Computed values

PBE0-D3(BJ)//ωB97X-D3(BJ) run on pre-reactive complex of the gas-phase protonolysis reaction MoO2F2 + (CH3)2NNH2 -> MoO2(CH3N(CH3)NH)F + HF, singlet (remark: not checked against measurements) finished: enthalpy at 298 K relative to the separated reactants = -99.7 kJ/mol
PBE0-D3(BJ)//ωB97X-D3(BJ) run on reactant complex of the gas-phase abstraction Cu(P(CH3)3)(acac) + CH3 → Cu(P(CH2)(CH3)2)(acac) + CH4, doublet; acac: acetylacetonate (remark: not checked against measurements) finished: enthalpy at 298 K relative to the separated reactants = -64.6 kJ/mol
ωB97M-V//ωB97X-D3(BJ) run on reactant complex of the gas-phase ligand exchange AlHCl2 + AlH3 → AlH2Cl + AlH2Cl, singlet (remark: not checked against measurements) finished: enthalpy at 298 K relative to the separated reactants = -118.7 kJ/mol
PBE0-D3(BJ)//ωB97X-D3(BJ) run on reactant complex of the gas-phase ligand exchange CoCl2 + SiH3N(CH3)2 → Co(N(CH3)2)Cl + SiH3Cl, quartet (remark: not checked against measurements) finished: enthalpy at 298 K relative to the separated reactants = -114.3 kJ/mol
PBE0-D3(BJ)//ωB97X-D3(BJ) run on reactant complex of the gas-phase ligand exchange Mo(CH2CHCH2)Cp(CO)2 + AlI3 → MoCpI(CO)2 + Al(CH2CHCH2)I2, singlet (remark: not checked against measurements) finished: enthalpy at 298 K relative to the separated reactants = -90.5 kJ/mol
ωB97M-V//ωB97X-D3(BJ) run on an intermediate of the gas-phase oxidative addition Rh(hfac)(CO) + HCl → RhH(hfac)Cl(CO), singlet, with both the old and the new bonds; hfac: hexafluoroacetylacetonate (remark: not checked against measurements) finished: enthalpy at 298 K relative to the separated reactants = -66.1 kJ/mol
PBE0-D3(BJ)//ωB97X-D3(BJ) run on product complex of the gas-phase protolysis Pt(CH3)3Cp + HCOOH → Pt(HCOO)(CH3)3 + CpH, singlet (remark: not checked against measurements) finished: enthalpy at 298 K relative to the separated reactants = -18.3 kJ/mol
r2SCAN-D4//ωB97X-D3(BJ) run on complex between the products Rh(CH2CHCH2)2Br and CH3CHCH2 of the gas-phase Rh(CH2CHCH2)3 + HBr protolysis, singlet (remark: not checked against measurements) finished: enthalpy at 298 K relative to the separated reactants = -120.1 kJ/mol